Calculated properties

1. monoclinic Ga$_{3}$Ba$_{2}$TlTe$_{2}$Se$_{6}$ [P2/m]: HSE06 calculated least direct gap 1.53 eV